rev-vdW-DF2 predicts that copper replacing silver (CuAg) in hexagonal Ti4AgC3 in P63/mmc (dopant: Cu, 25%) has an electronic DOS in a window of about ±0.4 eV centered on the Fermi energy of 0.484 states/eV per atom.

DFT (r2SCAN) predicts that tetragonal FeBi2 in I4/mcm (remark: doubtful: it includes the strain energy of another functional's geometry) has a ΔHf of 0.38 eV atom⁻¹.

DFT (PBEsol) gives a neutral vacant rhodium site (VRh) in cubic RhCoAl2 in Fm-3m (32-atom supercell, referenced to the pure elements) a defect formation enthalpy ΔHf of 2.13 eV.

DFT (LDA) predicts that Co5Si3 in P63/mcm has an electronic DOS in a window of about ±0.4 eV centered on the Fermi energy of 1.077 states/eV per atom, a spin polarization P close to the Fermi level of -29.52 % and a maximum site-projected spin moment of 0.599 μB.

PBEsol+D3(BJ) gives the (100) surface of Al4PAs2Sb in I-42m (11.5 Å film) a calculated smallest valence-to-conduction band gap at the same k-point of 0.564 eV.

DFT (r2SCAN) gives Co substituting for Fe in Rh2O3(II)-type Fe2O3 in Pbcn (1 in 16) a net spin magnetisation per cell of 75 μB and a maximum site-projected spin moment of 4.082 μB.

DFT (PBEsol) gives indium replacing zinc (InZn) in tetragonal Ta2FeIr2NiZn2 in P-4m2 (1 in every 8 substituted) an electronic DOS in a window of about ±0.4 eV centered on the Fermi energy of 0.481 states/eV per atom and a net spin magnetisation per cell of 0.022 μB.

GAM gives tetragonal TaPd12Sn3 in P4/mmm an electronic DOS in a window of about ±0.4 eV centered on the Fermi energy of 0.314 states/eV per atom.

DFT (LDA) predicts that a neutral Cu-on-Au antisite (site 1 of 2) in Au3Cu5Sn8 in P-3m1 (48-atom cell, from the pure elements) (remark: doubtful: it includes the strain energy of another functional's geometry) has a defect formation enthalpy ΔHf of 0.64 eV.

r2SCAN+SOC gives tetragonal Ba2MgAu in P4/mmm a ΔHf of -0.39 eV atom⁻¹.

DFT (r2SCAN) predicts that gallium replacing aluminum (GaAl) (next to 8 Al and 6 Cr) in orthorhombic CrAl2 in Cmcm (1 in every 32 substituted) has an electronic DOS in a window of about ±0.4 eV centered on the Fermi energy of 0.318 states/eV per atom, a net spin magnetisation per cell of 0.058 μB and a maximum site-projected spin moment of 2.429 μB.

DFT (r2SCAN) predicts that monoclinic BaP3 in C2/m has a calculated bandgap of 0.82 eV.

DFT (r2SCAN) gives tetragonal Ni4Cu5 in I4/mmm an a-axis length of 7.473 Å and a lattice constant c of 3.542 Å.

DFT (LDA) gives a neutral vacant indium site (VIn) in rhombohedral Ti3InS6 in R-3 (40-atom simulation cell) an electronic DOS in a window of about ±0.4 eV centered on the Fermi energy of 0.394 states/eV per atom.

DFT (r2SCAN) predicts that copper replacing germanium (CuGe) in rutile germanium dioxide in P42/mnm (1 in every 8 substituted) (remark: doubtful: the moment doesn't fit the electron count, so bands are partly filled on this k-mesh) has a net spin magnetisation per cell of 0.500 μB and a maximum site-projected spin moment of 0.272 μB.

DFT (r2SCAN) predicts that Pd2AuSi4 in R-3m has an electronic DOS in a window of about ±0.4 eV centered on the Fermi energy of 0.289 states/eV per atom.